Calculated properties

Q: What does RPBE give for the fcc Cu Σ13 (320)[001] symmetric tilt grain boundary containing Ga (one impurity atom per 0.69 nm²) (remark: the same calculation in r2SCAN missed its lab check)?
A: The E$_{seg}$ at the most favorable segregation site, relative to a substitutional site in bulk Cu (negative if bound) is -0.16 eV.

Q: What does r²SCAN give for a sulfur dopant on an oxygen site adjacent to a zirconium dopant on a silicon site in quartz (SiO$_2$) (space group P3$_2$21) (charge +3, C1 symmetry, atom: the defect's S, with 1 O and 1 Si as neighbours)?
A: The largest wavenumber from the one-atom partial Hessian (rest of the lattice frozen) is 539 cm-1, the middle principal Einstein frequency of the atom with the rest of the lattice held fixed is 326 cm-1 and the ν̃_E (softest axis, all other atoms fixed) is 172 cm-1.

Task: estimate the RPBE//rev-vdW-DF2 result for the reaction MoCp2Cl2* → Mo(cyclo[CCHCHCHCH])CpCl2* + H* on Mo(110) precovered with 11.4 O per nm² (1.75 nm² cell) (remark: the layer has a lower arrangement that the search missed; the layer rearranges into a higher form than its reference, and a lower one may exist; any barrier to entering the layer is left out).
Answer: apparent activation energy relative to the gas-phase reactant 0.97 eV

Q: What does transition-state theory on r2SCAN+rVV10 with PBEsol's prefactor give for the isolated Zr adatom on Pd(111) at an A step (square microfacet) (remark: this method missed its lab check on barriers; the adatom is metastable, as it's lower once it enters or rearranges the surface; the program warned about an electronic state; the slab's magnetism may be an artefact)?
A: The single-path rate of adatom descent at the step via the hopping mechanism at 25 °C is 5.9e-12 s⁻¹, the single-path rate of adatom descent at the step via the hopping mechanism at 100 °C is 3.3e-07 s⁻¹, the single-path rate of adatom descent at the step via the hopping mechanism at 250 °C is 0.084 s⁻¹ and the single-path rate of adatom descent at the step via the hopping mechanism at 400 °C is 83 s⁻¹.

Q: What does TASK on r2SCAN geometries give for 4H-SiC (P63mc) with O on 2.78% of the Si sites (1.3×10²¹ cm⁻³) (periodic array of neutral dopants, site beside 4 C (hexagonal), at the undoped r2SCAN lattice, site symmetry m, no spin-orbit coupling) (remark: not checked against measurements; another form is close in energy, and other methods may prefer it)?
A: The conduction-band velocity normalised to the undoped value, after correction for supercell folding, at the energy to which one electron per dopant would fill the band is 0.90, the spectral weight retained by the unfolded CB at the energy that one electron per dopant would fill it to is 76 %, the O-projected weight of the conduction band at the E$_F$ expected for one electron per dopant is 2.8 % and the fraction of the conduction band on the replaced host atom prior to doping, at the filling level for one electron per dopant is 1.9 %.

Task: estimate the PBEsol ΔSCF on r2SCAN+rVV10 geometries result for a C atom (in C2H5; bonded to 2 H and C, and to Al of the surface) of reacted ZnEt2 (split into C2H5Zn (on F) and C2H5 (on Al)) on F-covered AlN(0001) (3 F per 4 topmost Al) (areal coverage of 1.00 per square nanometer) (remark: its lab check passed, but had no case like this; the slab has an unscreened polarization field; the slab's own field lowers the top's lines by roughly 0.55 eV against the substrate's; other products may be lower).
Answer: C 1s core-level binding energy (CLBE, from the surface's pre-adsorption vacuum level, aligned to one measured peak) 289.06 eV

Task: estimate the DD-RSH-CAM result for a lead dopant on an aluminum site in rhombohedral LaAlO$_3$ (remark: spin-orbit coupling matters here, and is left out; r2SCAN misplaces the host's 4f levels; the host's gap may be too wide; this method missed its lab check).
Answer: E(+/−) - E$_{VBM}$ 4.72 eV and E$_{CBM}$ - E(+/−) 1.69 eV

Task: estimate the r2SCAN+rVV10 result for polar o-HfO$_2$ co-doped on the cation sublattice with Y (6.25%) and Ta (6.25%) (epitaxial constraint: polar phase (001), biaxial strain -2%, orientation of lowest energy for this phase, 1 SQS, Hf$_{28}$Y$_2$Ta$_2$O$_{64}$).
Answer: mean Y charge state from Bader partitioning, positive for electron loss 2.25 e, mean Hf charge state from Bader partitioning, positive for electron loss 2.73 e, mean Ta charge state from Bader partitioning, positive for electron loss 3.04 e and mean O charge state from Bader partitioning, positive for electron loss -1.36 e

Q: What does HSE06 on r2SCAN geometries give for an O atom (bonded to 1 Ga and 2 Zn; 3.86 Å from the defect) at interstitial H (charge +1; as a hydroxyl; nearest metals Zn at 2.4 Å, Zn at 2.4 Å, Zn at 2.5 Å, Ga at 2.6 Å and Zn at 2.6 Å) in amorphous InGaZnO_x (In/Ga/Zn molar ratio 1/3/6) (remark: such values missed their lab check; a learned potential made the glass)?
A: The ¹⁷O C_Q is 3.31 MHz.

Task: estimate the LAK on r2SCAN geometries result for an O atom (neighbours Ga at 1.84 Å (which has 2 O), Ga at 1.86 Å (4 O), In at 2.15 Å (6 O); 2.94 Å from the defect) at an O vacancy holding one H (charge 0; as H on metal; the missing O was bonded to 3 In and 1 Ga; nearest metals Ga at 1.7 Å, In at 2.2 Å, In at 2.7 Å, In at 2.8 Å and Ga at 3.5 Å) in amorphous In-Ga oxide (In:Ga = 1:1) (remark: a learned potential made the glass; this form is never the stable one in HSE06).
Answer: site-projected s spin magnetisation (PAW sphere) 0.008 electrons and p-orbital spin population in the atom's PAW sphere 0.050 electrons

Task: estimate the HSE06-D3(BJ)//r2SCAN+rVV10 with a ωB97M-V cluster correction result for the etch step (*N)2(*NH)SiH + HF(g) → (*N)(*NH)SiHF + *NH (HF breaking the Si-N back bond (to *N)) on (0001) face of β-Si$_3$N$_4$ carrying 6.0 Si–H and 6.0 NH per nm² (1.50 nm² slab model) (remark: not checked against measurements).
Answer: adsorption energy E$_{ads}$ before reaction (negative = exothermic) -0.45 eV and relative energy of the product (separated reactants = 0) 0.00 eV

Task: estimate the r2SCAN+rVV10//rev-vdW-DF2 result for C2H6 adsorbed on Al-terminated D023-ZrAl3(110) (remark: the same calculation in rev-vdW-DF2 missed its lab check).
Answer: adsorption energy, with more negative values meaning stronger binding -0.21 eV and formation energy with CH$_4$(g) and H$_2$(g) as reference states 0.60 eV

Task: estimate the one-shot HSE06 on r2SCAN+rVV10 orbitals and geometries result for an m-Hf$_{0.5}$Zr$_{0.5}$O$_2$ (111) slab in vacuum (P21/c, 6 cation layers) (Hf and Zr in alternate planes, bare, doped with 1 Ge for Hf per 49 Å² cell, dopants in the second cation layer) (remark: the same calculation in r2SCAN+rVV10 missed its lab check).
Answer: ΔE$_{seg}$(Ge) relative to the middle of the film, < 0 if favorable -0.427 eV per Ge

Q: What does harmonic transition-state theory on r2SCAN+rVV10//rev-vdW-DF2 give for the reaction Al(acac)Cl2* → Al(acac)Cl* + Cl* on Al/Cu-terminated θ-CuAl2(101) (acac: acetylacetonate) (remark: the same calculation in rev-vdW-DF2 missed its lab check on barriers; no saddle, as the path falls straight to the products)?
A: The log₁₀ of the forward rate constant k$_f$ (s⁻¹) at 200 °C is 13.0, the log₁₀ of the forward rate constant k$_f$ (s⁻¹) at 300 °C is 13.1, the log₁₀ of the forward rate constant k$_f$ (s⁻¹) at 400 °C is 13.1, the log10 of the reverse reaction rate per site in s⁻¹ at unit coverages and 300 °C is 7.5 and the log10 of the reaction probability per gas-surface collision at 300 °C is 0.0.

Task: estimate the LDA on r2SCAN+rVV10 geometries result for a shorted capacitor of polar (Pca21) Hf0.5Zr0.5O2 (001) between O-ended RuO2(100) electrodes (8 cation planes thick, ordered alloy, rutile RuO2 strained to fit the film, abrupt single-domain model, polarization counted from cubic fluorite, with 1 O added for each outermost cation at its top interface, polarized toward the top interface) (remark: the same calculation in HSE06 missed its lab check; carriers spilled into the film in r2SCAN+rVV10, so barriers and fields reflect a pinned band edge, not the interface).
Answer: n-type SBH (polarization away from the interface) 3.10 eV, Schottky barrier for electrons Φ$_{Bn}$ (P toward the contact) 4.52 eV, p-type Schottky barrier with polarisation pointing away from the interface 0.95 eV and hole barrier Φ$_h$ at the interface with positive bound polarization charge -0.47 eV

Q: What does RPBE//rev-vdW-DF2 give for SiH2Cl2 adsorbed on Si-terminated Mo3Si(110) precovered with 7.4 Br per nm² (1.35 nm² cell) (remark: the same calculation in rev-vdW-DF2 missed its lab check on clean surfaces)?
A: The adsorption energy, with more negative values meaning stronger binding is 0.27 eV.

Q: What does r2SCAN+rVV10 give for (CH3)3SiN(CH3)2 adsorbed on clean GaP(110) (molecular adsorption, coverage 0.80 nm⁻²)?
A: The shortest bond length between an N atom of the adsorbate and an Ga atom of the surface is 2.16 Å, the maximum adsorption-induced Si–N bond length change is 0.104 Å, the maximum adsorption-induced C–N bond length change is 0.038 Å and the maximum adsorption-induced Si–C bond length change is -0.014 Å.

Q: What does PBEsol on HSE06 geometries give for bismuth on a lattice site adjacent to sulfur on a lattice site in Ge-I (at the measured lattice, charge 0, spin 1/2, about Cs symmetry, nucleus: Ge with 3 Ge at 2.44 to 2.47 Å and 1 S at 2.67 Å, with the most spin) (remark: this charge is never the stable one; sensitive to the k-mesh; the isotropic part lacks core polarization)?
A: The ⁷³Ge Fermi contact hyperfine interaction is -172 MHz and the ⁷³Ge axial hyperfine parameter b (defined by A∥ = a + 2b) is -11.1 MHz.

Task: estimate the r2SCAN ΔSCF result for platinum on a lattice site adjacent to the sodium interstitial in c-Si (charge -1, atom: Si with 3 Si at 2.28 to 2.48 Å, 1 Pt at 2.36 Å and 1 Na at 2.54 Å, 2.4 Å from the defect) (remark: such values missed their lab check; the ground state's spin is unsure; one k-point can split like atoms by about 0.3 eV; the frozen core may make Si's shifts 10 to 20% too large).
Answer: Si 2p core-level binding energy shift from the defect-free crystal -0.55 eV, initial-state contribution to the Si 2p core-level shift relative to the perfect crystal -0.41 eV and core-hole screening component of the silicon 2p XPS chemical shift vs. the defect-free crystal -0.14 eV

Task: estimate the ωB97M-V/SMD//B3LYP-D4 result for the transition state in the aqueous oxidation of the Si-B bond of SiH2(OH)-BH3⁻ (a cluster model of boron-doped silicon) by H2O2 with HCl (3 further explicit waters, etchant at 1 mol/L, its parts already together, one-step oxidation; at this point: Si-O forms, B-O forms, Si-B breaks, O-O breaks and H transfer).
Answer: Si(central)–B(leaving) Wiberg index 0.90, q$_{IAO}$(central Si) 0.97 e, IAO atomic charge on the departing B atom -0.67 e and Si-O Wiberg bond order (forming bond) 0.14

Q: What does r2SCAN+rVV10 on rescaled rev-vdW-DF2 geometries give for outward S diffusion at Ta(110) (S coverage 1.6 nm⁻², lowest-energy subsurface site (depth ≤ 2.15 Å) → lowest-energy adsorption site) (remark: not checked against measurements; a host atom moved far off its site; the saddle leads to a state with a displaced host atom)?
A: The zero-point-exclusive overall barrier height is 0.30 eV.

Q: What does r2SCAN ΔSCF on r2SCAN+rVV10 geometries give for a Mo atom (bonded to 6 F, and to O of the surface) of intact adsorbed MoF6 on adsorbate-free β-Ga$_2$O$_3$(010) (areal coverage of 0.73 per square nanometer) (remark: not checked against measurements; the surface is metastable, as it has a lower form; partly dissociated, with a bond stretched by over 18%; at best metastable, as a reacted form is lower; a bond of the surface opens; less sure for a transition metal in a compound)?
A: The initial-state Mo 3d5/2 chemical shift referenced to Mo bonded to 6 F atoms in the free MoF$_6$ molecule is -1.61 eV.

Task: estimate the GGA-PBEsol result for the band of the C-H stretch of CH2 bonded to C and three Ru (the higher in wavenumber of 2 such; one mode per cell) at the reacting site after the step ZnEt* → Zn* + Et* (earlier: ZnEt2 dissociates at its bond to Et) on uncovered (0001) face of ruthenium (A$_{cell}$ = 1.0 nm²) (remark: not checked against measurements; the product may have lower forms).
Answer: IR intensity per cell from the dynamic dipole normal to the surface 0.2 km/mol

Task: estimate the RPBE//rev-vdW-DF2 result for the conversion of surface-bound WF$_6$ and SiH$_3$ into surface-bound WF$_5$ and SiH$_3$F on W(110) (remark: this method puts whole depositions too far uphill; an adsorbed state has a lower form, perhaps behind a barrier).
Answer: reaction energy relative to isolated adsorbed species, without coadsorbate interactions -1.92 eV